First-principles data

PW91 run on C2 Ge1 Mn6 Zn1 in P4/mmm, applied [100]–[001] shear of +4.5% finished: density of states within about 0.2 eV of the Fermi level = 0.742 states/eV per atom, spin polarisation near the Fermi level = -42.72 %, largest spin moment on one atom = 2.344 μB
r²SCAN run on Li2 Mg1 Pb1 in Fm-3m finished: density of states within about 0.2 eV of the Fermi level = 0.224 states/eV per atom, mean Fermi velocity = 8.776 10⁵ m/s
PBE+D3(BJ) run on Re1 Se4 W1 in P-6m2 finished: density of states within about 0.2 eV of the Fermi level = 0.556 states/eV per atom, spin polarisation near the Fermi level = 9.76 %, largest spin moment on one atom = 0.282 μB
PBE run on La1 O6 Sc1 Ti2 in Cm finished: density of states within about 0.2 eV of the Fermi level = 0.368 states/eV per atom
PBE run on Al1 Mo1 in Cmmm finished: density of states within about 0.2 eV of the Fermi level = 0.570 states/eV per atom, mean Fermi velocity = 5.978 10⁵ m/s
PBEsol run on Mo1 Se3 Te1 Ti1 in P3m1 finished: density of states within about 0.2 eV of the Fermi level = 0.301 states/eV per atom
LDA run on 1T'-TaTe2, under uniaxial strain of -2% in the [100] direction finished: density of states within about 0.2 eV of the Fermi level = 0.360 states/eV per atom
PBEsol run on N1 Zr1 in Fm-3m, at the lattice parameters of TiN finished: density of states within about 0.2 eV of the Fermi level = 0.256 states/eV per atom, mean Fermi velocity = 12.28 10⁵ m/s, shear modulus (Hill average) = 267.9 GPa, Young's modulus (Hill average) = 709.0 GPa, elastic constant C11 = 1513 GPa, elastic constant C12 = 247.2 GPa; vs observed: unstrained N1 Zr1 (cubic rocksalt, Fm-3m): shear modulus = 157 GPa; unstrained N1 Zr1 (fcc, Fm-3m): Young's modulus = 510 GPa